Calculated properties

formula  symmetry  case  theory  result
Sc3Al2InN6  P1, no. 1  P1 ordering  r2SCAN  D_calc 5.003 g/cm3; nearest-neighbor distance averaged over all atoms 2.097 angstrom; lattice parameter along the a axis 5.377 angstrom; unit cell dimension b 6.916 angstrom; c-axis lattice parameter 7.634 angstrom
MgMn6Sn6  P6/mmm, no. 191  +2% (0001) biaxial strain, out-of-plane dimension fixed  PBEsol  nearest-neighbor distance averaged over all atoms 2.731 angstrom; shortest center-to-vertex distance in the Mn coordination polyhedron 2.701 angstrom; maximum first-shell bond length around manganese 2.813 angstrom
Na2CoSnO4  C2/m, no. 12  -  r2SCAN  lattice parameter along the a axis 10.81 angstrom; unit cell dimension b 3.114 angstrom; c-axis lattice parameter 5.461 angstrom; D_calc 5.275 g/cm3; nearest-neighbor distance averaged over all atoms 2.157 angstrom; cell angle beta (conventional cell) 99.85 deg
CsMnZrF7  Cmcm  -  PBE+U  lattice parameter along the a axis 6.744 angstrom; unit cell dimension b 11.49 angstrom; c-axis lattice parameter 8.489 angstrom